Calculated properties

Formula, Symmetry, Method, Result
Hg3AsS4Cl, P63mc, r2SCAN, K0 28 GPa
SrAgBrCl2, P2_1/m, r2SCAN+rVV10, CBM effective mass 0.48 m_0
Ag2HgSCl2, Cmc2_1, r2SCAN+rVV10 shifted to the HSE06 gap, refractive index in the long-wavelength limit 2.19; electronic part of the relative permittivity (εel) 4.79; refractive index at a wavelength of 589 nm 2.28; birefringence in the long-wavelength limit 0.035; double refraction for 589 nm light 0.043; threshold energy for direct absorption of 1 per micrometer 3.00 eV
C18H14OS2, P-1, HSE06, calculated lowest direct bandgap 3.27 eV; calculated electronic band gap Eg with SOC included 3.22 eV
zinc-blende magnesium sulfide, -, r2SCAN, CBM effective mass 0.29 m_0
Ba2Ag4Ga3Ge (barium silver gallium germanide), P-4m2, r2SCAN, average atomic basin volume of barium from Bader analysis 26.6 Å3; average atomic basin volume of silver from Bader analysis 23.9 Å3; average atomic basin volume of gallium from Bader analysis 20.8 Å3; average atomic basin volume of germanium from Bader analysis 23.4 Å3
Sr3GeSe4, Pmm2, r2SCAN+rVV10, NN Ge–Se separation 2.67 Å; NN Sr–Se separation 3.03 Å
Ca4MgIn5 intermetallic, P4/mmm, r2SCAN, average partial charge on calcium by Bader partitioning 1.30 e; average partial charge on magnesium by Bader partitioning 1.45 e; average partial charge on indium by Bader partitioning -1.33 e
C17H19ClN2S, Pc, HSE06, calculated lowest direct bandgap 5.09 eV; calculated electronic band gap Eg with SOC included 5.09 eV
Sr3Cu9Si2 (strontium copper silicide), Immm, r2SCAN, average partial charge on strontium by Bader partitioning 1.35 e; average partial charge on copper by Bader partitioning -0.37 e; average partial charge on silicon by Bader partitioning -0.37 e
C15H18ClNO, P2_1, r2SCAN+rVV10, average partial charge on carbon by Bader partitioning 0.13 e; average partial charge on hydrogen by Bader partitioning 0.04 e; average partial charge on oxygen by Bader partitioning -1.24 e; average partial charge on nitrogen by Bader partitioning -1.28 e; average partial charge on chlorine by Bader partitioning -0.29 e
Sr2BiRhO6 (strontium bismuth rhodium oxide), C2/m, r2SCAN, effective electron mass at 3° to the [10−1] direction 1.0 m_0; electron mass parallel to the b-axis 1.1 m_0; electron m* at 23° relative to the a–b plane normal 3.0 m_0